{"formula": "alpha-Al2O3", "sg": "R-3c", "case": "C on O's site next to Mg on Al's site, charge -1, spin 1, about C1 symmetry, nucleus: Al with 5 O at 1.85 to 2.00 Å and 1 C at 1.93 Å, 1.93 Å from the atom with the most spin", "xc": "PBEsol on HSE06 geometries", "remark": "the isotropic part lacks core polarization", "isotropic component of the aluminum-27 hyperfine interaction [MHz]": 24.1, "axial part b of the aluminum-27 hyperfine interaction (A∥ = A_iso + 2b) [MHz]": 4.84}
{"formula": "amorphous mixed oxide of indium, gallium and zinc in the atomic proportions 1:3:6", "case": "O atom (neighbours Ga at 1.84 Å (which has 4 O), Zn at 1.93 Å (4 O), In at 2.21 Å (6 O); 3.0 Å from the defect) at an O vacancy (charge +2; the missing O was bonded to 1 Ga and 3 Zn; nearest metals Zn at 2.0 Å, Zn at 2.0 Å, Ga at 2.2 Å, Zn at 2.8 Å and Ga at 3.0 Å)", "xc": "LAK with a full core hole on r2SCAN geometries", "remark": "such values missed their lab check; a learned potential made the glass; includes a lasting rearrangement of the glass", "change in oxygen K-edge X-ray absorption onset energy from that of the same atom without the defect [eV]": -1.19, "ΔE_centroid (O K-edge XAS, relative to the same atom without the defect) [eV]": -0.20}
{"formula": "bare β-Si3N4(0001)", "case": "surface Si atom (bonded to 4 N; 0.2 Å below the adsorbate-free surface's top heavy atom) beside reacted SF6 (split into F2S (on N) and 4 × F (on Si)), coverage 0.67 per nm²", "xc": "r2SCAN ΔSCF on r2SCAN+rVV10 geometries", "remark": "its lab check passed, but had no case like this; the surface is metastable, as it has a lower form; other products may be lower", "binding energy Eb of the silicon 2p3/2 level with respect to the vacuum level of the surface without adsorbates (calibrated to one measured line) [eV]": 107.03, "Si 2p3/2 core-level shift with respect to the substrate line [eV]": 0.22, "Si 2p3/2 initial-state shift vs. the substrate line [eV]": 0.03, "Si 2p3/2 XPS shift due to final-state effects, measured from the substrate's own peak [eV]": 0.19}
{"formula": "reaction SiH3CH3* → CH3* + SiH3* on Si-terminated NiSi2(111) whose surface already holds 5.2 CH2CHCH2 per nm²", "case": "1.15 nm² cell", "xc": "rev-vdW-DF2", "remark": "this method missed its lab check on clean surfaces' barriers; the surface itself rearranges; the layer has a lower arrangement that the search missed; the barrier may be too high, as the path starts above the reactants' lowest state; the layer rearranges into a higher form than its reference, and a lower one may exist; the search may have missed a lower arrangement of the layer", "activation energy (Ea) relative to the adsorbed reactant state [eV]": 3.34, "reverse activation barrier from the separately adsorbed products [eV]": 3.20}
{"formula": "Pb2ZrTiO6", "sg": "R3m", "case": "interstitial Cr", "xc": "HSE06 hybrid DFT", "remark": "a lower state may be missing; a further charge may be stable; a charge may not be stable; this method missed its lab check", "highest stable charge state [e]": 5}
{"formula": "Si-O bond breaking by H2O, with assistance from HF, in the water-solvated SiF3-OSi(OH)3 cluster model of SiO2", "case": "3 further explicit waters, etchant at 1 mol/L, associative path", "xc": "B3LYP-D4/C-PCM", "remark": "this method missed its lab check; another of the molecules may react from a side branch more easily", "G(top) − G(bottom) at 25 °C for the two points that set the ωB97M-V barrier [kJ/mol]": 30.4}
{"formula": "the aqueous cleavage of the Si-Si bond of SiH-Si at a corner of a ten-atom cage cut from silicon and capped with H, as on a (111) face (a cluster model of silicon) by OH⁻ with N(CH3)4⁺", "case": "3 further explicit waters, etchant at 1 mol/L, its parts already together, associative path", "xc": "LC-ωPBE-D3(BJ)/SMD//B3LYP-D4", "remark": "this method missed its lab check; no saddle was found, so a constrained structure stands in for it", "G(TS2) − G(separated reactants) for the Si–Si bond-breaking step at 25 °C [kJ/mol]": 47.2}
{"formula": "bare (100) surface of TiN", "case": "ordered monolayer of the carboxylic acid C7HF5O2 (R-COOH → RCOO* + ½ H2, R = pentafluorophenyl), 3.74 molecules per nm², 2 per cell", "xc": "rev-vdW-DF2", "remark": "this kind of calculation missed its lab check; such tilts were far too large", "mean chain tilt from the substrate normal [degrees]": 14}
{"formula": "bixbyite-structure Y2O3(111) slab, originally clean, partially S-exchanged (0.5 O per nm² replaced)", "case": "1.94 nm² cell", "xc": "HSE06//r2SCAN+rVV10", "highest occupied energy level in the top half of the slab with respect to vacuum [eV]": -5.80, "E_LUMO − E_vac for the upper half of the slab [eV]": -2.10}
{"formula": "rock-salt lead selenide", "sg": "Fm-3m, No. 225", "case": "Y_{Pb} defect", "xc": "DD-RSH-CAM + a hydrogenic model with r2SCAN's band mass", "remark": "spin-orbit coupling matters here, and is left out; this method missed its lab check", "ε(0/+) − Ev [eV]": 0.54, "donor ionization energy (0/+) [eV]": 0.00}
{"formula": "amorphous mixed oxide of indium, gallium and zinc in the atomic proportions 5:1:3", "case": "Zn atom (bonded to 5 O at 2.00 to 2.48 Å), defect-free, quenched sample 6", "xc": "r2SCAN meta-GGA", "remark": "such values missed their lab check; a learned potential made the glass", "⁶⁷Zn quadrupole coupling constant (C_Q) [MHz]": 9.6, "electric field gradient asymmetry parameter": 0.87}
{"formula": "gaseous SnCl3(OAc)", "case": "name: (acetato)trichlorotin", "xc": "binary-encounter-Bethe (BEB) theory on G0W0 levels//ωB97X-D3(BJ)", "remark": "this method missed its lab check", "maximum total EI cross section [Å²]": 20.5}
{"formula": "silicon", "case": "Cr_{i}–Ga_{Si}, charge +1, spin 2, about Cs symmetry", "xc": "r2SCAN on HSE06 geometries", "integrated spin density summed over all Cr sites [electrons]": 3.53, "integrated spin density summed over all Ga sites [electrons]": -0.02, "integrated spin density summed over all Si sites [electrons]": 0.49}
{"formula": "4H-silicon carbide", "case": "Er_{Si} defect, 4H polytype, quasi-cubic (k) Si site, charge +1, 2 unpaired electrons, no free-carrier scattering, 1e20 defects/cm³, averaged over directions", "xc": "r2SCAN + T-matrix and Boltzmann transport", "remark": "this method missed its lab check on dopants that give free carriers; leaves out scattering by the defect's spin or reorientation; rough, as its electronic state depends on the k-points; sensitive to a small gap between the defect's levels", "LTC at room temperature with the defect modelled solely by its mass difference ΔM [W/mK]": 147}
{"formula": "polar orthorhombic (Pca21) Hf0.5Zr0.5O2 with Eu on 6.25% of the cation sites and compensating vacancies on 1.56% of the O sites", "case": "stress-free, one quasi-random Hf15Zr15Eu2O63 cell, uniform polarization reversal with the polar and spacer layers swapping roles", "xc": "r2SCAN+rVV10", "remark": "not checked against measurements", "energy barrier for polarization reversal [meV per formula unit]": 49.1, "energy of the switched state referenced to the as-built state, dopants staying on the same sites [meV per formula unit]": 19.9, "c-axis spontaneous polarization, half the polarization change on switching [μC/cm²]": 48.3}
{"formula": "β-ZrF4(100)", "case": "reaction Zr* + F* + CH3COOH(g) → Zr(CH3COO)* + HF(g) at a top Zr atom (originally bonded to 6 F), 1.54 nm² cell", "xc": "RPBE//r2SCAN+rVV10", "remark": "not checked against measurements", "reaction energy of the ligand's uptake [eV]": 0.21}